Simulation summary

## Ca2TiVO6 in P4/mmm
r²SCAN results
volume: 11.2 Å³/atom

## Cs2RbTaS8 in I-42m
LDA results
volume: 26.5 Å³/atom

## Sn4Hf3GeN8 in Pm, +1% biaxial strain in the (100) plane
LDA results
directionally averaged hole effective mass (harmonic mean): 0.638 m₀
strain-induced change in total energy: 1.030 meV/atom
mean biaxial stress (tension positive): 1.192 GPa

## orthorhombic ordered Ta0.75Nb0.25N in Pmm2
PET-OMat-S (machine-learned potential) results
bulk modulus K: 337 GPa

## TiBr3, sheet, -1.5% biaxial strain in its plane
MS2 results
magnetization M: 0.25 Bohr magnetons per atom

## orthorhombic LaLuAl2O6 in Imm2
rSCAN results
remark: doubtful: it includes the strain energy of another functional's geometry
ΔHf: -3.68 eV per atom

## trigonal TaSn2S3Se3 in P3m1
PBE+D3(BJ) results
density ρ: 6.159 g/cm³
average nearest-neighbor distance: 2.602 Å
lattice parameter a: 3.626 Å
cell parameter along the c axis: 17.79 Å
average Ta-site bond length (6 nearest neighbors): 2.628 Å

## rhombohedral Si2CN in R-3m
PET-MAD-S 1.6 (machine-learned potential) results
remark: without LO-TO splitting
ω_max(Γ): 676 1/cm

## Pb3SnTi2O9 in Pm
PBEsol results
density ρ: 8.406 g/cm³
average nearest-neighbor distance: 2.031 Å
lattice parameter a: 5.716 Å
lattice constant b: 3.959 Å
cell parameter along the c axis: 8.904 Å
interaxial angle β in the conventional cell: 106.1 °

## monoclinic ScIn2YN4 in C2/m
MACE-MPA-0 (machine-learned potential) results
ΔHf: -0.76 eV per atom

## rhombohedral In2Ga5As7 in R3m
GFN1-xTB (tight binding) results
remark: without LO-TO splitting
ω_max(Γ): 261 1/cm

## ZnTe, at 4 GPa
RPBE results
calculated smallest direct gap: 1.420 eV
experiment: ZnTe (zincblende, F-43m) at ambient pressure: band gap 2.28 eV (300 K)

## rhombohedral LiBiO3 in R-3c
revTPSS results
calculated electronic band gap: 0.81 eV
experiment: LiBiO3 (Pccn): band gap 1.63 eV

## trigonal ordered Sn0.2Si0.8C in P3m1
PBE results
directionally averaged hole effective mass (harmonic mean): 0.607 m₀

## tetragonal Ti2CoCu in P4/mmm, +2% uniaxial strain along [100]
EAM (force field) results
strain-induced change in total energy: 1.079 meV/atom
uniaxial stress (+ tensile, − compressive): 1.356 GPa

## W2C in P-31m, +1.2% biaxial strain in the (10-10) plane
r²SCAN results
volume: 12.7 Å³/atom